Computed values

When adsorbed atomic Br on Ru(0001), with a full layer of H in fcc hollows (coverage 0.99 per nm²) is calculated with r²SCAN on r²SCAN+rVV10 geometries (remark: a bond of the surface opens), the work function with the adsorbate is 4.87 eV.